Computed values

CrPt [P4/mmm], neutral Cr_Pt, 32-atom supercell by PBEsol+DMFT (remark: not the ground state) -> largest persistent d-electron local moment in the paramagnet 1.611 Bohr magnetons, largest instantaneous d-shell magnetic moment 2.608 Bohr magnetons